Simulation summary

Q: What does DFT-r2SCAN give for FeCo2Al8 intermetallic in Immm, #71?
A: The compression modulus is 130 GPa.